Simulation summary

| Crystal | Symmetry | System | Method | Result |
|---|---|---|---|---|
| ordered AlAs₀.₇₅Sb₀.₂₅ | Cm | (010) face, slab thickness = 10.4 Å | PBE | surface formation energy 0.62 J/m² |
| SnPtSe₄ | C2/m | atomically thin sheet, 2L | r2SCAN+rVV10 | valence band maximum below the vacuum level 5.71 eV |